Computed values

Compound & Space group & System & Theory & Remark & Result \\
\hline
fluorite-type iron disilicide(110) & - & 9.4 Å thick film & GGA-PBEsol & - & surface energy 1.8 J/m² \\
Sc$_3$NO$_3$ & P2$_1$/m & - & DFT-LDA & - & hole mass (harmonic mean over directions) 1.173 m_e \\
SrPtO3 & Cmcm & neutral Pt vacancy, 30-atom cell & TM & - & net spin moment of the cell 4 μB; largest spin moment on one atom 0.417 μB \\
SrIrSi & P4/nmm & neutral H at an interstitial site, 24-site supercell, all Δμ = 0 relative to the elemental phases & PET-OMat-S (machine-learned potential) & - & formation energy -0.5 eV \\
vanadium monosulfide(110) & Pnma & 8.3 Å thick film & r²SCAN & - & density of states within about 0.2 eV of the Fermi level 0.721 states/eV per atom \\
CaAu$_2$Al & R$\bar{3}$m & - & SG4 & - & density of states within about 0.4 eV of the Fermi level 0.449 states/eV per atom \\
In2S2Se & - & sheet & r²SCAN & - & ionization potential 6.9 eV \\
CrRhPt14 & P4/mmm & - & r²SCAN & doubtful & density of states within about 0.4 eV of the Fermi level 1.246 states/eV per atom; spin polarisation near the Fermi level 17.40 %; largest spin moment on one atom 3.097 μB \\
Zr$_2$TaSe$_6$ & P$\bar{1}$ & Sb at the Se position (next to 2 Ta and 1 Zr), substitution level 1/24 & SOGGA11 & doubtful: it includes the strain energy of another functional's geometry & substitution energy 1.9 eV \\
MoCu5 & R32 & - & HSE & - & density of states within about 0.4 eV of the Fermi level 0.350 states/eV per atom; spin polarisation near the Fermi level 14.45 %; largest spin moment on one atom 1.974 μB \\
Rb$_2$ZnAsH(010) & P2$_1$/m & 8.4 Å thick film & GGA-PBEsol & - & electron affinity 1.4 eV \\
fluorite-type AuIn$_2$ & - & As at the Au position, substitution level 1/8 & SOGGA & doubtful: it includes the strain energy of another functional's geometry & substitution energy 1.0 eV \\